First-principles data

According to PBEsol on HSE06 geometries, Fe on Si's site in diamond cubic Si (Fd-3m) (charge 0, spin 2, about Cs symmetry, nucleus: Si with 4 Si at 2.35 to 2.36 Å, 5.94 Å from the atom with the most spin, mean of 2 alike) (remark: not a gapped ground state in this method; the isotropic part lacks core polarization) has an isotropic ²⁹Si hyperfine coupling a of -4.17 MHz and an axial ²⁹Si hyperfine coupling b (A∥ = a + 2b) of -0.78 MHz.